Simulation summary

Task: estimate the r2SCAN+rVV10 result for AlMgAsTe (#160).
Answer: theoretical density 3.87 g/cm³, decomposition energy (negative if stable) 125 meV atom⁻¹ and cohesive energy of the solid 3.47 eV per atom

Task: estimate the r2SCAN result for Ti₃C₂Sb (#194).
Answer: γ (most stable face and termination) 0.08 J/m² and work function Φ for the most stable facet and termination 4.68 eV